compound, symmetry, system, method, remark, result
diamond (C), -, "boron at an interstitial site, spin-polarized, total moment 0 μB at charge state +1 and 1 μB at charge state 0, not the lowest-energy structure but a metastable one at charge state +1", DD-r2SCAN, -, (1+/0) defect level above the top of the valence band 1.18 eV; (1+/0) defect level below the bottom of the conduction band 4.41 eV
SiC, P6_3mc, "Mo_Si at the C-core 90° Shockley partial in the basal plane, 4H polytype, Burgers vector 1/3⟨1-100⟩, line along ⟨11-20⟩, glide plane (0001), core structure: glide set, with the double-period reconstruction, one defect per 12.3 Å of line", r²SCAN, an electronic state is unsure, "Mo nearest-neighbour distance at the dislocation core (q = 0) 1.82 Å; q_Löwdin(Mo) at the dislocation core, defect charge q = 0 1.05 e; lowest-energy site to core center distance (q = 0) 0.6 Å; excess Voronoi volume of its most stable site in the clean dislocation core, for charge state 0 5.9 %"
the aqueous oxidation of the In-As bond of In(OH)2(H2O)-AsH2 (a cluster model of InAs) by H2O2, -, "2 further explicit waters, etchant at 1 mol/L, multistep oxidation", r2SCAN-D4/SMD//B3LYP-D4, this method missed its lab check; includes the metal's uptake of water; the metal may hold too few waters, "free energy of the pre-reaction complex with respect to the isolated reactants at 25 °C -23.9 kJ/mol; free energy of TS1 (In–O formation with H transfer) relative to the isolated reactants at 25 °C 11.9 kJ/mol; relative Gibbs energy ΔG of the intermediate (bond uncleaved, incoming non-water group bound to the metal, 25 °C, separated reactants as zero) -20.7 kJ/mol; free energy of the second transition state (formation of the As-O bond, cleavage of the In-As and O-O bonds and hydrogen transfer) with respect to the isolated reactants at 25 °C 49.4 kJ/mol; free energy of the product complex with respect to the isolated reactants at 25 °C -273.2 kJ/mol"
gaseous nPrNH2, -, name: propylamine, binary-encounter-Bethe (BEB) theory on G0W0 levels//ωB97X-D3(BJ), not checked against measurements, total ionisation cross section σ_ion for 10 eV electrons 0.0524 Å²; total ionisation cross section σ_ion for 12 eV electrons 0.295 Å²; total ionisation cross section σ_ion for 15 eV electrons 1.31 Å²; total ionisation cross section σ_ion for 20 eV electrons 3.84 Å²; total ionisation cross section σ_ion for 30 eV electrons 7.72 Å²; total ionisation cross section σ_ion for 50 eV electrons 10.9 Å²
clean AlN(10-10) slab, -, "band of the Mo-O stretch of O bonded to Mo (one mode per cell) at the reacting site after the step MoO2Cl2 → MoO2Cl* + Cl*, cell area 0.9 nm²", r2SCAN+rVV10, not checked against measurements; the product may have lower forms, surface-normal component of the infrared intensity per cell 0.7 km/mol
"amorphous multicomponent oxide with In, Ga and Zn cations in a mole ratio of 1:1:4", -, "H atom (neighbours Zn at 1.73 Å (which has 3 O), In at 1.94 Å (5 O); nearest O at 2.70 and 2.75 Å) at an O vacancy holding one H (charge 0; as H on metal; the missing O was bonded to 1 In and 2 Zn; nearest metals Zn at 1.6 Å, In at 2.1 Å, In at 2.5 Å, Ga at 3.0 Å and Zn at 3.0 Å)", r²SCAN, not checked against measurements; a learned potential made the glass; this form is never the stable one in HSE06, ¹H isotropic hyperfine coupling constant 116 MHz; smallest-magnitude principal value of the ¹H hyperfine tensor 112 MHz; principal ¹H hyperfine coupling constant of intermediate magnitude 114 MHz; principal hyperfine parameter A_ii of ¹H (largest in magnitude) 121 MHz
reaction Co(s) + Al(CH3)3(g) → CoAl(s) + 3/4 C(s) + 9/4 CH4(g), -, -, optB88-vdW//rev-vdW-DF2, "this method missed its lab check, putting depositions too far uphill", "E_elec(products) − E_elec(reactants) -2.32 eV; ΔG_rxn (200 °C, each gas at 1 bar) -2.61 eV; ΔG_rxn (300 °C, each gas at 1 bar) -2.67 eV; ΔG_rxn (400 °C, each gas at 1 bar) -2.73 eV"
hydroxylated monoclinic ZrO2 (001) with a bridging OH density of 7.5 nm⁻², -, "reaction O-Ta(NMe2)4* + H2O → O-Ta(NMe2)3(OH)* + HNMe2 (co-reactant's ligand exchange; following O-H* + Ta(NMe2)5 → O-Ta(NMe2)4* + HNMe2; the grafted Ta is bonded to two O of the surface), 1.07 nm² supercell", RPBE//r2SCAN+rVV10, r2SCAN+rVV10 missed its lab check on barriers; a higher saddle may lie on the way; the barrier may be largely the molecule's release from another site; the saddle covers only a later part of the step, barrier height ΔE‡ referenced to the adsorbed reactant state 0.57 eV; transition-state energy relative to the separated reactants 0.57 eV
decomposition of CH3OH* to CH3O* + H* over Ru(10-15) in the presence of coadsorbed cyclopentadienyl (Cp) at 1.8 nm⁻², -, surface cell area 1.69 nm², rev-vdW-DF2, this method missed its lab check on clean surfaces' barriers; the clean surface's cell may differ in width, "change in transition-state energy from the clean surface, with both energies relative to the gas 0.37 eV"
MgAl2O4 spinel, Fd-3m, Sn on Mg's site, G0W0 from r2SCAN + r2SCAN relaxation energies, the host's gap may be too narrow; not converged with the cell's size; not checked against measurements, (2+/1+) defect level above the top of the valence band 4.82 eV; (1+/0) defect level above the top of the valence band 5.26 eV
solid Ti(iPr-amd)(C5Me5)(Et), -, "crystalline molecular solid, P21/c symmetry, primitive-cell Z = 8", r2SCAN+rVV10//rev-vdW-DF2, the same calculation in rev-vdW-DF2 missed its lab check on differences between like compounds, "magnitude of the static lattice energy (vibrations neglected) 128.5 kJ/mol; ΔH_subl at 298 K (est., static energy less 2RT) 123.5 kJ/mol"
Sc-doped Σ11 (332)[1-10] symmetric tilt grain boundary in bcc Mo, -, one impurity atom per 0.93 nm², RPBE, only its sign in r2SCAN was checked against measurements, "Rice-Wang change in work of separation per solute atom, solute left in its as-cleaved position (negative if embrittling) -0.33 eV"
gas-phase reaction HfCl4 + B(OH)(OSiH3)2 → Hf(OB(OSiH3)2)Cl3 + HCl, -, second reactant: a molecular model of boron's hydroxyl; surface modeled: silica, r2SCAN-D4//ωB97X-D3(BJ), "not checked against measurements; the new group bends back onto the metal, which a surface may not allow", ΔH_rxn at 298 K 3.2 kJ/mol
hexagonal BN, -, "oxygen–nitrogen defect pair (O_N–N_B), at the measured lattice, charge 0, Cs symmetry, atom: the defect's O, with 2 B as neighbours", r²SCAN, -, angle between two O–B bonds at the central oxygen atom 123 deg
diamond cubic Si, Fd-3m, "Al on Si's site next to B on Si's site, net spin 1 μB at charge -1 and 0 μB at charge -2", DD-r2SCAN, the pair isn't bound at some charges; such values missed their lab check, "effective phonon energy ħΩ in charge state -1, along the -1/-2 configuration coordinate 32 meV; reorganisation energy λ for q = -2, starting at the q = -1 equilibrium geometry 0.15 eV; mean number of phonons emitted (Huang–Rhys factor) on relaxing in charge state -2 from the charge -1 geometry 3.7; effective phonon energy ħΩ in charge state -2, along the -1/-2 configuration coordinate 41 meV; FWHM at 0 K of the luminescence from electron capture by a centre of charge -1 0.19 eV"
monoclinic HfO2, P21/c, "Sc on Hf's site next to interstitial H, charge -1, spin 1/2, about C1 symmetry, nucleus: O with 4 Hf at 2.11 to 2.28 Å, 2.19 Å from the atom with the most spin", HSE06, this charge is never the stable one, isotropic ¹⁷O hyperfine constant A_iso -9.47 MHz; ¹⁷O anisotropic hfi parameter (A∥ − a)/2 -7.60 MHz; ¹⁷O C_Q -0.55 MHz; η 0.45; spin-up minus spin-down electron count in the atom's Voronoi cell 0.079 electrons; PAW-sphere s spin population of the atom 0.001 electrons